Q: What does LAK on r²SCAN geometries give for an O atom (bonded to 1 Ga and 2 Zn; 2.94 Å from the defect) at an O vacancy (charge +2; the missing O was bonded to 2 Ga and 2 Zn; nearest metals Zn at 2.4 Å, Ga at 2.4 Å, Zn at 2.5 Å, Ga at 3.0 Å and Zn at 3.1 Å) in amorphous InGaZnO_x (In/Ga/Zn molar ratio 1/3/6) (remark: such values missed their lab check; a learned potential made the glass)?
A: The ¹⁷O quadrupolar coupling constant C_Q is 5.38 MHz.

Q: What does LAK on r²SCAN geometries give for an O atom (bonded to 1 In and 2 Ga; 2.73 Å from the defect) at an O vacancy holding one H (charge +1; as H on metal; the missing O was bonded to 1 In and 2 Ga; nearest metals Ga at 2.1 Å, Ga at 2.5 Å, In at 3.1 Å, Ga at 3.2 Å and Ga at 3.6 Å) in In-Ga-O in the amorphous phase (In:Ga at. ratio 2:1) (remark: such values missed their lab check; a learned potential made the glass)?
A: The ¹⁷O quadrupolar coupling constant C_Q is 4.26 MHz.